Calculated properties

Compound & Symmetry & Case & Theory & Magnetization M [μ_B/atom] & observed \\
\hline
Ni-Cu-Au compound Ni$_2$Cu$_3$Au$_3$ & No. 10 & on the lattice of Pt2Cu3Au3 & vdW-DF-cx & 0.07 & - \\
V-Cr-Co compound V$_4$CrCo$_3$ & No. 123 & - & rMS-RPBEl & 0.63 & - \\
Ni-Fe compound Ni$_3$Fe & No. 139 & on the lattice of Ni3Al & DFT (PBEsol) & 1.15 & unstrained Fe0.25Ni0.75 (Pm-3m): saturation moment per atom 1.22 μB (single crystal, 300 K, atomically ordered, volume magnetization) \\
MnAg$_2$SeO$_6$ & No. 146 & spins 120° spiral & PBEsol+U & 0.00 & - \\
Cr-Pt compound CrPt$_5$ & No. 65 & - & DFT (PBEsol) & 0.41 & - \\
TiCr2Pd9 & P4/mmm & - & DFT (PBEsol) & 0.45 & - \\
Hf-Ir-Co compound Hf$_4$Ir$_2$Co & No. 166 & - & r2SCAN meta-GGA & 0.16 & - \\
plutonium selenide (PuSe$_2$) & No. 129 & +0.5% biaxial strain in the (001) plane & PBEsol+SOC & 1.53 & - \\
lanthanum nickel tin oxide (La$_2$NiSnO$_6$) & No. 123 & at 4.5 GPa & DFT-LDA & 0.06 & - \\
Fe2Sn & P-3m1 & - & WC & 1.60 & - \\
Fe-Cu-Co-Pt compound FeCu$_2$Co$_2$Pt$_4$ & No. 8 & - & r2SCAN meta-GGA & 0.94 & - \\
titanium manganese sulfide (TiMn$_2$S$_6$) & No. 12 & - & r2SCAN+rVV10 & 0.67 & - \\